formula & space group & case & theory & remark & result \\
\hline
SrCu2O4 & I41/a & - & DFT-r2SCAN & - & lattice constant a 5.962 Å; c 9.498 Å; ρ 5.483 g/cm3; average distance from each atom to its closest neighbor 1.940 Å \\
PtHgF6 & R-3 & +1.6% uniaxial strain along [0001], other dimensions held & DFT-r2SCAN & - & strain energy 0.026 meV/atom; stress along the uniaxial loading direction (positive for tension) 0.880 GPa \\
NiPd4In & Cmmm & at 1.5 GPa & HISS & doubtful: it relaxed to a cell whose proportions differ from the given one's by over 8% & calculated Eg 0.00 eV \\
KAgHgS2 & P1 & - & DFT (LDA) & doubtful: it includes the strain energy of another functional's geometry & ΔE relative to the C2/m configuration 6.172 meV/atom \\
La2Ru2SnSi & P4mm & - & PET-OMat-S (machine-learned potential) & - & heat of formation -0.63 eV atom⁻¹ \\
RhCuF6 & C2/m & C2/m order with 33% unlike pairs & SevenNet-l3i5 (machine-learned potential) & doubtful: it includes the strain energy of another functional's geometry & E − E(C2/m order, 100% unlike pairs) 20.21 meV/atom \\
H4NiO2I2 & Pmna & at 2.5 GPa & TASK & - & calculated Eg 1.00 eV \\
CoAg2Cu & P4/mmm & on the lattice of CoPt2Cu & DFT-PBEsol & - & shear sound speed (polycrystalline) 2.331 km s⁻¹; Debye temperature ΘD from the average sound velocity 331.6 K \\
HfCuIr2Co2Al2 & P-4m2 & -3% biaxial strain in the (001) plane & vdW-DF3-opt2 & - & density of states within about 0.2 eV of the Fermi energy 0.477 states/eV per atom \\
LaAlRu2O6 & R3 & - & MN15-L & - & calculated Eg 0.34 eV \\
Hf4Mn & Ibam & -1% biaxial strain in the (001) plane & DFT-PBEsol & - & distance from hafnium to the furthest atom in its first coordination sphere 3.467 Å; perpendicular strain ε⊥ along the (001) normal 1.178 % \\
C14H4Br6N4 & P-1 & - & optPBE-vdW & - & hole eff. mass (directional harmonic avg.) 2.324 m_e \\
GeSc2Te4 & I-4m2 & - & r2SCAN+rVV10 & doubtful & hole eff. mass (directional harmonic avg.) 0.409 m_e \\
V5Mo2 & I4/mmm & - & HSE03 & - & density of states within about 0.2 eV of the Fermi energy 1.019 states/eV per atom \\
NbHfPt2S8 & C2/m & - & DFT-HSE06 & - & calculated Eg 0.00 eV \\
W3AgO8 & C2/m & - & TASK & - & density of states within about 0.4 eV of the Fermi energy 0.282 states/eV per atom \\